DFT results

Within DFT (PBEsol), a (11-20)-oriented BaNbRhO6 surface (space group P312) (7.9 Å thick) (remark: doubtful: the gap is so narrow that the bands may be crossed or inverted) is found to have a calculated band gap of 0.07 eV.

Within HSE06 hybrid DFT, the (010) surface of V3W2Mo3 (space group Immm) (4.4 Å film) is found to have a calculated band gap of 0.00 eV.

Within HSE12, CdHgZn2Se4 (space group Pm) is found to have a calculated band gap of 1.65 eV.

Within HSE06 hybrid DFT, NaCa3Bi2H (space group Immm) is found to have a calculated band gap of 1.48 eV.

Ti6CuTeSe (space group P-6) was studied in HSEsol+SOC, where its calculated band gap equals 0.00 eV.

a (100)-oriented Pb5S4Te surface (space group Immm) (8.5 Å thick) was studied in vdW-DF3-opt1, where its calculated band gap equals 0.65 eV.

Zr4IrPt3Ga2Al2 (space group Imm2) was studied in r2SCAN meta-GGA, where its calculated band gap equals 0.00 eV.

Within BEEF-vdW, a (110)-oriented Ti4WCo3 surface (space group P4/mmm) (6.4 Å thick) is found to have a calculated band gap of 0.00 eV.

Within HSE06 hybrid DFT, MnAgIn2Se3S (space group Cm) is found to have a calculated band gap of 0.00 eV.

a (010)-oriented SrPt2In2 surface (space group C2/m) (8.8 Å thick) was studied in HSE06 hybrid DFT, where its calculated band gap equals 0.00 eV.

Within TM, Cs4Sn2Br3ClI4 (space group C2/m) is found to have a calculated band gap of 1.34 eV.

Fr8HfZrTe8 (space group Amm2) was studied in PBE0, where its calculated band gap equals 3.54 eV.

WRh2Al (space group P4/mmm) was studied in DFT (PBEsol), where its calculated band gap equals 0.00 eV.

AlGaGe2O7 (space group Cc) was studied in HSE06 hybrid DFT, where its calculated band gap equals 5.12 eV.

The (010) surface of RuNi5 (space group Pmmn) (11.2 Å film) was studied in HISS, where its calculated band gap equals 0.00 eV.

a (110)-oriented TiVCrMn surface (space group P4mm) (10.2 Å thick) was studied in SG4, where its calculated band gap equals 0.00 eV.